Simulation summary

amorphous SiO2 with 4.1 OH per nm², loss peak (mostly the O-H stretch of hydrogen-bonded OH bonded to Si) in the infrared difference spectrum (after less before, reacting groups only, field normal to the surface, 20 cm-1 line width) of the step O-H* + SiMe3(NC4H8) → O-SiMe2(NC4H8)* + CH4, 1.5 nm² cell by r2SCAN+rVV10 (remark: not checked against measurements; one small patch, and a learned potential made the glass; the product may have lower forms) -> loss of infrared intensity per cell, expressed as that of a single line of equal height 30 km/mol